When a Ga atom (bonded to 3 N at 2.00 to 2.01 Å; 0.0 Å from the defect's centre; 0.7 Å into the GaN from the interface) at a Ga dangling bond (backed by three N) (charge 0; spin moment 1 μB; 0.7 Å into the GaN from the interface) in a stack of GaN(1-100) with an overlayer of SiO2 is calculated with HSE06 ΔSCF (remark: atoms' shifts narrowly missed their lab check; one small model of the interface; the mean of any spin-split line), the core-level Ga 2p binding-energy shift (relative to the same atom without the defect) is 0.11 eV.

We ran LAK ΔSCF on r2SCAN geometries on a Ga atom (with a share of the trapped electrons; neighbours O at 1.87, 1.91 and 1.91 Å; nearest metal Ga at 2.52 Å; 2.47 Å from the defect) at interstitial H (charge -1; as a hydroxyl; nearest metals Zn at 2.3 Å, Ga at 2.5 Å, Ga at 3.1 Å, Zn at 3.4 Å and Ga at 3.4 Å) in amorphous GaZnO_x (Ga/Zn = 2/1) (remark: not checked against measurements; a learned potential made the glass; metals trap two of the electrons; without the cell's charged background, about 0.2 eV higher per unit of positive charge) and found that its core-level Ga 2p binding-energy shift (relative to its element's mean in the defect-free film) is -0.64 eV.

We ran HSE06 ΔSCF on r2SCAN geometries on a Ga atom (neighbours O at 1.81, 1.85, 1.85 and 1.94 Å; nearest metal Ga at 2.83 Å; 2.6 Å from the defect) at interstitial H (charge +1; as a hydroxyl; nearest metals Ga at 2.5 Å, Ga at 2.6 Å, Ga at 3.1 Å, Ga at 3.4 Å and Ga at 3.5 Å) in amorphous GaZnO_x (Ga/Zn = 5/1) (remark: not checked against measurements; a learned potential made the glass; without the cell's charged background, about 0.2 eV higher per unit of positive charge) and found that its core-level Ga 2p binding-energy shift (relative to its element's mean in the defect-free film) is 0.53 eV.

When a Ga atom (with a share of the trapped electrons; neighbours O at 1.87, 1.88 and 1.97 Å; nearest metal In at 2.67 Å; 1.79 Å from the defect) at an O vacancy holding one H (charge -1; as H on metal; the missing O was bonded to 1 In and 2 Ga; nearest metals In at 1.8 Å, Ga at 1.8 Å, Ga at 2.4 Å, Zn at 2.8 Å and In at 2.9 Å) in amorphous mixed oxide of indium, gallium and zinc in the atomic proportions 2:3:1 is calculated with r2SCAN ΔSCF (remark: not checked against measurements; a learned potential made the glass; metals trap two of the electrons, and in HSE06 such forms are almost never as stable as charge +1; without the cell's charged background, about 0.2 eV higher per unit of positive charge), the core-level Ga 2p binding-energy shift (relative to its element's mean in the defect-free film) is -0.21 eV.

We ran LAK ΔSCF on r2SCAN geometries on the metal atom (of those within 4 Å) whose 1s level changes most at an O vacancy (charge +2) in amorphous GaZnO_x (Ga/Zn = 1/2) (remark: not checked against measurements; a learned potential made the glass; without the cell's charged background, about 0.2 eV higher per unit of positive charge; some sites include a lasting rearrangement of the glass) and found that its core-level Ga 2p binding-energy shift (relative to its element's mean in the defect-free film, mean over 6 sites where that is Ga) is 0.39 eV, its core-level Ga 2p binding-energy shift (relative to its element's mean in the defect-free film, lowest of 6 sites where that is Ga) is -0.33 eV, its core-level Ga 2p binding-energy shift (relative to its element's mean in the defect-free film, highest of 6 sites where that is Ga) is 0.90 eV, its core-level Ga 2p binding-energy shift (relative to its element's mean in the defect-free film, mean over the 3 sites where it's bonded to 3 O) is 0.74 eV and its core-level Ga 2p binding-energy shift (relative to its element's mean in the defect-free film, mean over the 3 sites where it's bonded to 4 O) is 0.04 eV.

We ran r2SCAN ΔSCF on a defect pair of Ga at the Zr position and Ti at the Zr position in monoclinic zirconia (charge -1, atom: Ga with 6 O at 1.93 to 2.47 Å, part of the defect) (remark: such values missed their lab check, which had only other elements) and found that its core-level Ga 2p binding-energy shift (relative to Ga on Zr's site at charge -1) is 0.02 eV, its initial-state part of the Ga 2p shift (relative to Ga on Zr's site at charge -1) is 0.03 eV and its final-state (screening) part of the Ga 2p shift (relative to Ga on Zr's site at charge -1) is -0.01 eV.

We ran PBEsol ΔSCF on r2SCAN geometries on a defect pair of N at the P position and O at the P position in zinc-blende gallium phosphide (charge -1, atom: Ga with 1 O at 2.02 Å, 2 P at 2.43 to 2.46 Å and 1 Ga at 2.62 Å, 2.0 Å from the defect) (remark: such values missed their lab check, which had only other elements; one k-point can split like atoms by about 0.3 eV) and found that its core-level Ga 2p binding-energy shift (relative to the perfect crystal) is -0.38 eV.

When Sn on Ga's site next to a vacancy of As in zinc-blende GaAs in F-43m (charge 0, atom: Ga with 3 As at 2.48 to 2.70 Å and 1 Ga at 2.78 Å, 2.0 Å from the defect) is calculated with HSE06 ΔSCF on r2SCAN geometries (remark: such values missed their lab check, which had only other elements; one k-point can split like atoms by about 0.3 eV), the core-level Ga 2p binding-energy shift (relative to the perfect crystal) is -0.21 eV.